First-principles data

| crystal | symmetry | system | theory | remark | decrease in the lattice contribution to the thermal conductivity at 300 K [%] | increase in inverse thermal conductivity at 300 K [m K/kW] |
|---|---|---|---|---|---|---|
| 4H-SiC | P63mc | Ti on C's site, 4H polytype, hexagonal (h) C site, charge +1, 1 unpaired electron, Ti relaxed off the site, like an interstitial beside a vacancy, no free-carrier scattering, 1e20 defects/cm³, averaged over directions | PBEsol (partly with r2SCAN force constants) + T-matrix and Boltzmann transport | the same calculation in r2SCAN missed its lab check on dopants that give free carriers; the defect's scattering is probably a little low; leaves out scattering by the defect's spin or reorientation; from a small supercell, whose images affect the defect strongly | 65 | 4.5 |